DFT results

rev-vdW-DF2//r²SCAN+rVV10 predicts that the reaction O-H* + SiH(NMe2)3 → O-SiH(NMe2)2* + HNMe2 (first ligand exchange) on hydroxylated monoclinic HfO2 (001) with a bridging OH density of 7.6 nm⁻² (1.06 nm² supercell) (remark: not checked against measurements) has a reactant E_ad (negative for exothermic adsorption) of -0.98 eV, a net energy change from isolated reactants to isolated products of 0.34 eV, an energy of the separated products relative to the separated reactants for the best site identified of -1.21 eV, a pre-desorption reaction energy E_rxn (vs. separated reactants) of -0.90 eV and an energy required to desorb the gaseous product of 1.23 eV. TASK predicts that Si on Hf's site near the interface of Hf0.5Zr0.5O2/SiO2 on Si(001) (0.9 Å into the amorphous Hf0.5Zr0.5O2 from interface 2, the first interface of SiO2 with Hf0.5Zr0.5O2, at a site bonded to 6 O) (remark: one site in one model; shallow levels aren't counted) has a thermodynamically stable charge state across the entire band gap of Si of 0.00 e. PBEsol ΔSCF on r²SCAN+rVV10 geometries gives a surface O atom (bonded to Si, and to Sn of the adsorbate; 0.1 Å above the adsorbate-free surface's top heavy atom; one of 2 alike) beside the adsorbed product of the step O-H* + O-SnCl3* → (O)2SnCl2* + HCl (earlier: SnCl4 binds at O-H and loses Cl as HCl) on am-SiO2 with a surface OH concentration of 4.1 per nm² (surface concentration Γ = 0.69 nm⁻²) (remark: its lab check passed, but had no case like this; one small patch, and a learned potential made the glass; the surface is metastable, as it has a lower form; the product may have lower forms) an O 1s binding energy (referenced to the vacuum level of the adsorbate-free surface, calibrated to one measured line) of 537.64 eV and an E_B(O 1s) − E_B(substrate O 1s) of -0.52 eV. PBEsol gives an uncharged 180° domain wall in an SnS-type monolayer of Sn2SeTe (Sn and Se above, Sn and Te below) (started on a row with an upper metal, two walls per 10 cells) (remark: not checked against measurements; the wall may be at a saddle, and functionals differ widely) a wall line energy γ_DW (negative values indicate a preference for stripes) of 9.67 meV/Å, a w_DW from the steepest inter-row gradient of 11.5 Å and a polar displacement ratio u_max/u_0 (peak between walls over uniform layer) of 0.91. r²SCAN ΔSCF on r²SCAN+rVV10 geometries gives an F atom (bonded to Al of the surface; the lower in binding energy of 2 such) of reacted MoF6 (split into F4Mo (on Al and N) and 2 × F (on Al)) on bare AlN(10-10) (coverage 1.08 per nm²) (remark: not checked against measurements; other products may be lower) a ΔBE(F 1s) vs. F bonded to Mo in MoF6(g) of -4.71 eV, a F 1s BE shift, initial-state part (reference: F bonded to Mo in gas-phase MoF6) of -4.56 eV and a final-state contribution to the F 1s core-level shift relative to F bonded to Mo in gas-phase MoF6 of -0.15 eV. r²SCAN+rVV10 with HSE06 band edges predicts that Sb at the Zn position in ordered Mg0.5Zn0.5Se (space group P-4m2) (atomically ordered alloy) has a zero-phonon line energy E_ZPL for capture of a hole by the defect with charge 0 of 2.00 eV, a d_FC (hole capture, initial charge state 0) of 0.78 eV, an average phonon energy ⟨ħω⟩ for hole trapping at a defect of charge 0 of 16 meV, a Huang–Rhys factor (lower bound) for hole capture in the 0 charge state of 49.5, a classical barrier for nonradiative hole capture in charge state 0 of 0.48 eV and a photoluminescence linewidth at 300 K for recombination of a valence-band hole with the defect in charge state 0 of 0.48 eV. HISS gives oxygen vacancy near the a-Al2O3/a-SiO2 interface (layer: amorphous SiO2, distance from interface 1: 0.5 Å, bonded atoms: 1 Al + 1 Si, Fermi level: VBM of a-Al2O3, reference: O2 molecules) (remark: one site in one model; a lower state of another sort isn't counted; not checked against measurements) a defect formation energy in charge state +2 of 0.07 eV. HISS predicts that H in an interstitial position adjacent to O at the C position in 4H-silicon carbide (quasi-cubic (k) C site, total magnetic moment 0 μB for q = +1 and 1 μB for q = 0, metastable configuration for q = +1) (remark: such values missed their lab check) has a structural relaxation energy of the q = +1 state from the atomic positions of the q = 0 state of 0.55 eV, a S (q = +1, from the q = 0 geometry) of 11, an effective phonon energy at charge +1, +1/0 configuration coordinate of 46 meV, a structural relaxation energy of the q = 0 state from the atomic positions of the q = +1 state of 0.49 eV, a S (q = 0, from the q = +1 geometry) of 9.6 and an effective phonon energy at charge 0, +1/0 configuration coordinate of 45 meV. r²SCAN molecular dynamics predicts that the recoil ejection of H from the surface of OH/H co-terminated Si(100)-(2×1), one of each per dimer, OH aligned on one side of the row (H atom 0.64 Å below the topmost atom, with 1 H-Si bond to the surface, recoil along the outward surface normal, 1.18 nm² cell, 0 K) (remark: this method missed its lab check on differences between elements' cohesive energies; from the kinematics of one elastic head-on hit from behind, so not a sputtering threshold) has a minimum incident He ion energy to reach the recoil threshold of 5.59 eV, a minimum incident Ne ion energy to reach the recoil threshold of 19.8 eV, a minimum incident Ar ion energy to reach the recoil threshold of 37.4 eV, a minimum incident Kr ion energy to reach the recoil threshold of 76.5 eV, a minimum incident Xe ion energy to reach the recoil threshold of 119 eV and a knock-on threshold (incident electron energy) of 1.65 keV. HSE06 predicts that Hf_Zn near the a-HfO2/a-InGaZn4O7 interface (layer: amorphous InGaZn4O7, distance from interface 1: 2.1 Å, bonded atoms: 4 O) (remark: one site in one model; shallow levels aren't counted) has a charge state stable throughout the band gap of amorphous InGaZn4O7 of 2 e. PBEsol ΔSCF on r²SCAN+rVV10 geometries predicts that a surface Rh atom (bonded to H and 9 Rh, and to S of the adsorbate; 0.1 Å above the adsorbate-free surface's top heavy atom) beside reacted MeSH (split into CH3S (on Rh) and H (on Rh)) on clean (111) surface of rhodium (surface concentration Γ = 1.01 nm⁻²) (remark: its lab check passed, but had no case like this; other products may be lower) has a Rh 3d5/2 core-level binding energy relative to E_F (calibrated against one experimental peak) of 307.06 eV and an E_B(Rh 3d5/2) − E_B(substrate Rh 3d5/2) of -0.15 eV. r²SCAN gives a Zn atom (bonded to 4 O; 3.46 Å from the defect) at an O vacancy holding two H (charge 0; as two H on metals; the missing O was bonded to 1 In and 3 Zn; nearest metals In at 2.0 Å, Zn at 2.1 Å, Zn at 2.1 Å, Zn at 2.3 Å and In at 3.3 Å) in a-InZnO (In:Zn = 1:3) (remark: such values missed their lab check; a learned potential made the glass) a C_Q (e²qQ/h) of ⁶⁷Zn of 14.1 MHz and a η_Q of 0.63. ωB97M-V//ωB97X-D3(BJ) predicts that the gas-phase dissociative electron attachment e⁻ + Hf(NHMe)(NMe2)3 → Hf(NHMe)(NMe2)2 + NMe2⁻ (remark: not checked against measurements) has a thermochemical onset at 0 K of 3.65 eV. rev-vdW-DF2//r²SCAN+rVV10 gives the reaction O-H* + MoOCl4 → O-MoOCl3* + HCl (first ligand exchange) on hydroxylated (0001) surface of α-Al2O3 with a bridging OH density of 15.3 nm⁻² (1.37 nm² surface cell) (remark: r2SCAN+rVV10 missed its lab check on barriers; a lower path may exist; the path ends above the lowest product, and the step's own rise may be far lower) a maximum uphill energy along the full pathway through desorption, from any state to any later one of 0.85 eV. HSE06 on r²SCAN geometries gives an O atom (bonded to 2 Ga and 1 Zn; 2.58 Å from the defect) at an O vacancy holding two H (charge 0; as two H on metals; the missing O was bonded to 3 Ga; nearest metals Ga at 1.7 Å, Ga at 1.9 Å, Ga at 2.1 Å, Zn at 2.9 Å and Ga at 3.0 Å) in amorphous Ga-Zn oxide (Ga:Zn = 5:1) (remark: such values missed their lab check; a learned potential made the glass) a ¹⁷O NMR quadrupolar coupling parameter C_Q of 4.88 MHz. r²SCAN gives an O atom (bonded to 1 W at 2.00 Å and 2 Zr at 2.09 to 2.12 Å; 3.4 Å from the defect's centre; 2.1 Å into the orthorhombic Hf0.5Zr0.5O2 from the electrode's outer plane that the polarization points towards) at C on O's site (in the electrode's outer plane that the polarization points towards) in a stack of W(001)/Hf0.5Zr0.5O2 (orthorhombic)/W(001) + 6.0 O/nm² (remark: one small model of the interface; the stack has a lower, rebuilt form; atoms move off their sites) a ground-state net Bader charge on the oxygen atom of -1.32 e and a number of screening electrons drawn onto the core-hole atom in states within roughly 1 eV of the Fermi energy of -0.02.